Calculated properties

MACE-MPA-0 (machine-learned potential) predicts that Sr2CoZnO2Te2 [P3m1] has a single-crystal elastic constant C44 of 21.08 GPa, a νH of 0.297, a polycrystalline longitudinal sound velocity of 3.853 km/s, a polycrystalline shear wave velocity of 2.069 km/s and a Debye temperature ΘD from the average sound velocity of 240.0 K. PBEsol+D3(BJ) gives orthorhombic silicon mononitride [Pnnm] (under 8 GPa) a V/N of 12 A^3/atom.